Simulation summary

According to G0W0 with spin-orbit coupling, KBaInI4 (space group I2_12_12_1, #24) has a computed bandgap of 4.4 eV. According to DD-r²SCANH with spin-orbit coupling, BaLa2Te4 (space group P2/m, #10) has a computed bandgap of 1.8 eV.